Computed values

| crystal | case | theory | remark | result |
|---|---|---|---|---|
| Gd-doped wurtzite Al0.83Sc0.17N with Gd on 16.7% of cation sites | 0 GPa, Al32Sc8Gd8N48 quasirandom supercell, single configuration, one polar domain | DFT-r2SCAN | not checked against measurements | piezoelectric constant e33 2.00 C m⁻²; piezoelectric constant e31 -0.65 C m⁻²; piezoelectric constant e15 -0.34 C m⁻²; e31,f -1.69 C m⁻² |
| Sc-doped wurtzite AlN with Sc on 33.3% of cation sites | film orientation (0001), +3% biaxial strain, single quasi-random Al32Sc16N48 supercell, mono-domain | DFT (LDA) | not checked against measurements; functionals disagree widely | piezoelectric constant e33 4.47 C m⁻² |
| Sb-doped wurtzite AlN with Sb on 4.17% of cation sites | 0 GPa, Al46Sb2N48 quasirandom supercell, single configuration, one polar domain | DFT (LDA) | not checked against measurements | piezoelectric constant e33 1.20 C m⁻²; piezoelectric constant e31 -0.52 C m⁻²; piezoelectric constant e15 -0.23 C m⁻²; e31,f -0.89 C m⁻² |
| Lu-doped wurtzite GaN with Lu on 33.3% of cation sites | film orientation (0001), +1% biaxial strain, single quasi-random Ga32Lu16N48 supercell, mono-domain | DFT-r2SCAN | not checked against measurements | piezoelectric constant e33 1.96 C m⁻²; piezoelectric constant e31 -0.52 C m⁻²; piezoelectric constant e15 -0.20 C m⁻²; e31,f -1.59 C m⁻² |
| La-substituted polar orthorhombic HfO2 with La on 6.25% of cation sites and 1.56% of the O sites vacant to compensate it | film orientation (001), biaxial strain -2%, alloy model: one Hf30La2O63 SQS, domain state: single, tensor axes: 1 = long axis, 3 = P direction from the fluorite reference | r²SCAN+rVV10 | not checked against measurements | piezoelectric constant e33 -0.87 C m⁻²; piezoelectric constant e31 -1.01 C m⁻²; piezoelectric constant e32 -1.63 C m⁻²; piezoelectric constant e15 -0.05 C m⁻²; piezoelectric constant e24 0.74 C m⁻² |
| Sr-substituted polar orthorhombic Hf0.5Zr0.5O2 with Sr on 3.12% of cation sites and 1.56% of the O sites vacant to compensate it | film orientation (111), biaxial strain -2%, alloy model: one Zr16Hf15SrO63 SQS, domain state: single, tensor axes: 1 = long axis, 3 = P direction from the fluorite reference | DFT-PBEsol | not checked against measurements | piezoelectric constant e33 -1.94 C m⁻²; piezoelectric constant e31 -1.12 C m⁻²; piezoelectric constant e32 -1.85 C m⁻²; piezoelectric constant e15 -0.15 C m⁻²; piezoelectric constant e24 0.70 C m⁻² |
| Hf0.5Zr0.5O2 (polar orthorhombic, No. 29) doped with Y and Ta on 12.5% and 12.5% of the cation sites respectively | no applied stress, random alloy modelled by one Hf12Zr12Y4Ta4O64 SQS, single-domain, axis convention: 1 the longest axis, 3 parallel to P on the fluorite-referenced branch | DFT (LDA) | not checked against measurements | piezoelectric constant e33 -1.73 C m⁻²; piezoelectric constant e31 -1.38 C m⁻²; piezoelectric constant e32 -1.51 C m⁻²; piezoelectric constant e15 -0.18 C m⁻²; piezoelectric constant e24 0.77 C m⁻² |
| ZrO2 in the polar orthorhombic Pca2_1 structure with Al replacing 6.25% and Si replacing 3.12% of the cations, charge-balanced by vacancies on 1.56% of the O sites | no applied stress, random alloy modelled by one Zr29Al2SiO63 SQS, single-domain, axis convention: 1 the longest axis, 3 parallel to P on the fluorite-referenced branch | r²SCAN+rVV10 | not checked against measurements; the polar phase is strongly distorted | piezoelectric constant e33 -1.40 C m⁻²; piezoelectric constant e31 -1.01 C m⁻²; piezoelectric constant e32 -1.76 C m⁻²; piezoelectric constant e15 -0.21 C m⁻²; piezoelectric constant e24 0.96 C m⁻² |
| polar orthorhombic (Pca21) ZrO2 with La on 6.25% of the cation sites and compensating vacancies on 1.56% of the O sites, with the dopants filling adjacent cation planes in turn, normal to the polar phase's c axis | stress-free, Zr30La2O63 cell, single domain, axis 1 the long one and 3 along the polarization as counted from fluorite | DFT-PBEsol | not checked against measurements | piezoelectric constant e33 -1.68 C m⁻²; piezoelectric constant e31 -1.38 C m⁻²; piezoelectric constant e32 -2.14 C m⁻²; piezoelectric constant e15 -0.22 C m⁻²; piezoelectric constant e24 0.76 C m⁻² |
| Zn and Si co-doped wurtzite AlN (16.7% and 16.7% of cation sites, respectively) | film orientation (0001), +1% biaxial strain, single quasi-random Al32Zn8Si8N48 supercell, mono-domain | r²SCAN+rVV10 | not checked against measurements | piezoelectric constant e33 1.37 C m⁻²; piezoelectric constant e31 -0.45 C m⁻²; piezoelectric constant e15 -0.25 C m⁻²; e31,f -0.84 C m⁻² |
| orthorhombic (oIII, Pca2_1) HfO2 with 1.56% of its oxygen sites left vacant without charge compensation | σ = 0, Hf32O63 simulation cell, monodomain, direction 1 = longest axis, direction 3 = +P defined from the fluorite structure | r²SCAN+rVV10 | not checked against measurements | piezoelectric constant e33 -1.52 C m⁻²; piezoelectric constant e31 -1.49 C m⁻²; piezoelectric constant e32 -1.43 C m⁻²; piezoelectric constant e15 -0.22 C m⁻²; piezoelectric constant e24 0.64 C m⁻² |
| Zn and Zr co-doped wurtzite AlN (8.33% and 8.33% of cation sites, respectively) | film orientation (0001), +2% biaxial strain, single quasi-random Al40Zn4Zr4N48 supercell, mono-domain | DFT-PBEsol | not checked against measurements | piezoelectric constant e33 2.38 C m⁻²; piezoelectric constant e31 -0.58 C m⁻²; piezoelectric constant e15 -0.21 C m⁻²; e31,f -1.68 C m⁻² |
| Dy-doped wurtzite GaN with Dy on 16.7% of cation sites | 0 GPa, Ga40Dy8N48 quasirandom supercell, single configuration, one polar domain | DFT-HSE06 | not checked against measurements | piezoelectric constant e33 1.24 C m⁻²; piezoelectric constant e31 -0.53 C m⁻²; piezoelectric constant e15 -0.31 C m⁻²; e31,f -1.01 C m⁻² |
| wurtzite Al0.75Sc0.25N with Hf on 6.25% of the cation sites and compensating vacancies on 2.08% of the cation sites | stress-free, one quasi-random Al32Sc12Hf3N48 cell, single domain | r²SCAN+rVV10 | not checked against measurements | piezoelectric constant e33 2.72 C m⁻²; piezoelectric constant e31 -0.68 C m⁻²; piezoelectric constant e15 -0.21 C m⁻²; e31,f -2.26 C m⁻² |
| wurtzite Al0.75Sc0.25N with 8.33% Ti on the cation sublattice and 8.33% C on the anion sublattice | 0 GPa, Al32Sc12Ti4C4N44 quasirandom supercell, single configuration, one polar domain | DFT (LDA) | not checked against measurements | piezoelectric constant e33 2.94 C m⁻²; piezoelectric constant e31 -0.79 C m⁻²; piezoelectric constant e15 -0.22 C m⁻²; e31,f -2.87 C m⁻² |
| Hf0.5Zr0.5O2:Si (Pca2₁, Si on 3.12% of cation sites) | no applied stress, random alloy modelled by one Zr16Hf15SiO64 SQS, single-domain, axis convention: 1 the longest axis, 3 parallel to P on the fluorite-referenced branch | DFT-PBEsol | not checked against measurements | piezoelectric constant e33 -1.23 C m⁻²; piezoelectric constant e31 -1.49 C m⁻²; piezoelectric constant e32 -1.53 C m⁻²; piezoelectric constant e15 -0.19 C m⁻²; piezoelectric constant e24 0.77 C m⁻² |
| HfO2 in the polar orthorhombic Pca2_1 structure with Gd replacing 6.25% and Si replacing 3.12% of the cations, charge-balanced by vacancies on 1.56% of the O sites | no applied stress, random alloy modelled by one Hf29Gd2SiO63 SQS, single-domain, axis convention: 1 the longest axis, 3 parallel to P on the fluorite-referenced branch | DFT-r2SCAN | not checked against measurements | piezoelectric constant e33 -0.81 C m⁻²; piezoelectric constant e31 -1.11 C m⁻²; piezoelectric constant e32 -0.99 C m⁻²; piezoelectric constant e15 -0.05 C m⁻²; piezoelectric constant e24 0.67 C m⁻² |
| Gd-doped wurtzite GaN with Gd on 4.17% of cation sites | 0 GPa, Ga46Gd2N48 quasirandom supercell, single configuration, one polar domain | DFT-r2SCAN | not checked against measurements | piezoelectric constant e33 0.81 C m⁻²; piezoelectric constant e31 -0.42 C m⁻²; piezoelectric constant e15 -0.30 C m⁻²; e31,f -0.65 C m⁻² |
| wurtzite Zn0.67Mg0.33O with Ge on 2.08% of the cation sites and compensating vacancies on 2.08% of the cation sites | stress-free, one quasi-random Zn30Mg16GeO48 cell, single domain | r²SCAN+rVV10 | not checked against measurements | piezoelectric constant e33 1.41 C m⁻²; piezoelectric constant e31 -0.60 C m⁻²; piezoelectric constant e15 -0.45 C m⁻²; e31,f -1.42 C m⁻² |
| Be-substituted polar orthorhombic ZrO2 with Be on 3.12% of cation sites and 1.56% of the O sites vacant to compensate it | film orientation (001), biaxial strain +2%, alloy model: one Zr31BeO63 SQS, domain state: single, tensor axes: 1 = long axis, 3 = P direction from the fluorite reference | r²SCAN+rVV10 | not checked against measurements | piezoelectric constant e33 -3.34 C m⁻²; piezoelectric constant e31 -2.89 C m⁻²; piezoelectric constant e32 -2.84 C m⁻²; piezoelectric constant e15 0.05 C m⁻²; piezoelectric constant e24 0.62 C m⁻² |
| Al-substituted polar orthorhombic HfO2 with Al on 6.25% of cation sites and 1.56% of the O sites vacant to compensate it | film orientation (001), biaxial strain +2%, alloy model: one Hf30Al2O63 SQS, domain state: single, tensor axes: 1 = long axis, 3 = P direction from the fluorite reference | DFT (LDA) | not checked against measurements | piezoelectric constant e33 -1.78 C m⁻²; piezoelectric constant e31 -2.18 C m⁻²; piezoelectric constant e32 -1.52 C m⁻²; piezoelectric constant e15 -0.46 C m⁻²; piezoelectric constant e24 0.79 C m⁻² |
| Sc-substituted polar orthorhombic Hf0.5Zr0.5O2 with Sc on 18.8% of cation sites and 4.69% of the O sites vacant to compensate it | no applied stress, random alloy modelled by one Hf13Zr13Sc6O61 SQS, single-domain, axis convention: 1 the longest axis, 3 parallel to P on the fluorite-referenced branch | DFT-HSE06 | not checked against measurements; the polar phase is strongly distorted; a more distorted form of the stress-free polar phase is lower; functionals disagree widely | piezoelectric constant e33 0.91 C m⁻² |
| Mg and Mo co-doped wurtzite GaN (12.5% and 4.17% of cation sites, respectively) | 0 GPa, Ga40Mg6Mo2N48 quasirandom supercell, single configuration, one polar domain | DFT (LDA) | not checked against measurements | piezoelectric constant e33 1.05 C m⁻²; piezoelectric constant e31 -0.46 C m⁻²; piezoelectric constant e15 -0.28 C m⁻²; e31,f -0.79 C m⁻² |
| Y-doped wurtzite AlN with Y on 4.17% of cation sites | 0 GPa, Al46Y2N48 quasirandom supercell, single configuration, one polar domain | DFT-r2SCAN | not checked against measurements | piezoelectric constant e33 1.54 C m⁻²; piezoelectric constant e31 -0.60 C m⁻²; piezoelectric constant e15 -0.33 C m⁻²; e31,f -1.08 C m⁻² |